Computed values

With r2SCAN+rVV10, we obtain for the Wulff shape of antipolar orthorhombic (Pbca) Hf0.5Zr0.5O2 (long axis a, with water at a chemical potential of -1.5 eV from a free molecule's energy at 0 K, built from the faces (001), (010), (011), (100), (201), (210), (211)) (remark: not checked against measurements) an area share of the (210) faces of 0.0 %.